{"formula": "rhombohedral lanthanum aluminum oxide", "case": "Mn replacing Al (Mn_Al), most stable configuration of each charge state", "xc": "HSE06 hybrid DFT", "remark": "rough, as the host's stress is far from linear; not checked against measurements", "∂(ε(0/-1) − E_VBM)/∂P [meV/GPa]": 47, "pressure dependence of the (0/-1) level depth below EC, d(EC − ET)/dP [meV/GPa]": -56}
{"formula": "α-quartz silicon dioxide", "sg": "#154", "case": "N replacing O complexed with Ga replacing Si (N_O–Ga_Si), most stable configuration of each charge state", "xc": "r2SCAN meta-GGA", "remark": "depends on the cell's size; its two charges lie on unlike sites or axes; not checked against measurements", "∂(ε(+1/0) − E_VBM)/∂P [meV/GPa]": 75, "pressure dependence of the (+1/0) level depth below EC, d(EC − ET)/dP [meV/GPa]": 18}